baddeleyite-type NbNO by rSCAN (remark: doubtful: it includes the strain energy of another functional's geometry) => formation energy -2.1 eV/atom
AsPTe₃ (No. 12) by PBE+D3(BJ) => lowest zone-center optical phonon frequency (negative if imaginary) 49.59 cm⁻¹
Cs₄H₄Se₃SO₁₆ (No. 1), [100], [010] shear strain component = +6.75% by MACE-MPA-0 (machine-learned potential) => E_strained − E_unstrained 1.250 meV per atom, shear stress 0.330 GPa
BaAu₂Se₂ (No. 139) by PBE+D3 (remark: doubtful) => DOS within ~0.2 eV of EF 0.038 states/eV per atom
AgRu (No. 187) by DFT (PBE) => DOS within ~0.2 eV of EF 1.473 states/eV per atom, average band velocity magnitude at EF 3.150 10⁵ m/s
HfZrNb₂O₈ (No. 10) by BLYP (remark: doubtful: it includes the strain energy of another functional's geometry) => formation energy -3.0 eV/atom
Tl₃AsS₃ (No. 160), ε_biax = +1% in the (112̄0) plane by DFT (PBEsol) => effective mass of electrons 0.33 m_0
Ga₅As₃Sb₂ (No. 8), ε_biax = -1.5% in the (001) plane by PET-OMAD-S (machine-learned potential) => E_strained − E_unstrained 3.562 meV per atom, average in-plane normal stress (+ tensile, − compressive) -1.580 GPa
zinc-blende cadmium oxide, ε_biax = +1% in the (110) plane by SCAN => computed band gap Eg 0.0 eV; vs experiment: unstrained CdO (Fm-3m): optical gap = 2.5 eV
Hf₃Zr₂N₅ (No. 166), under 12 GPa by DFT (LDA) => DOS within ~0.2 eV of EF 0.314 states/eV per atom
thallium gallium telluride (No. 140), -4.5% uniaxial strain parallel to [001] by GW (G₀W₀@PBEsol) => computed band gap Eg 0.6 eV; vs experiment: unstrained TlGaTe2 (I4/mcm): band gap = 1.2 eV (indirect)
MgCd₄O₅ (No. 82) by DFT (PBE) => effective mass of electrons 0.09 m_0
Li₃Cr₂NiO₆ (No. 12) by PBE+U => maximum site-projected spin moment 2.810 μ_B
lanthanum titanium trioxide (No. 156) by DFT (PBE) => DOS within ~0.2 eV of EF 0.472 states/eV per atom, spin polarisation in the vicinity of the Fermi level 96.78 %, maximum site-projected spin moment 0.867 μ_B; vs experiment: LaTiO3 (Pnma): ordered moment = 0.45 μB (for Ti, 10 K, G-type antiferromagnet, powder neutron diffraction)
MoZrTaSe6, sheet by DFT (LDA) => maximum site-projected spin moment 0.005 μ_B
Ba₂TiNbO₆ (No. 123) by revPBE => DOS within ~0.2 eV of EF 0.202 states/eV per atom